DFT results

clean hexagonal La2O3(0001), F atom (in C4F3; bonded to C; F-C 1.36 Å; one of 2 alike) of reacted hexafluorobutadiene (split into 3 × F (on La) and C4F3 (on La and O)), coverage 0.83 per nm² | r²SCAN ΔSCF on r²SCAN+rVV10 geometries (remark: not checked against measurements; other products may be lower) | initial-state part of the F 1s shift (relative to F bonded to C in gaseous C4F6, a weighted mean over 6 such atoms): -1.39 eV